According to B3LYP-D4/C-PCM with no outer waters, aqueous-phase [Mn(OH)2(H2O)3] (distorted trigonal bipyramidal, sextet) has a r(Mn-OH) of 2.006 angstrom, a shortest bond distance between manganese and an aqua ligand of 2.251 angstrom and a maximum Mn–O(water) bond length of 2.327 angstrom.
According to B3LYP-D4/C-PCM with no outer waters, aqueous [Mn(OH)(H2O)5]⁺ (octahedral, sextet) has a r(Mn-OH) of 2.012 angstrom, a shortest bond distance between manganese and an aqua ligand of 2.268 angstrom and a maximum Mn–O(water) bond length of 2.275 angstrom.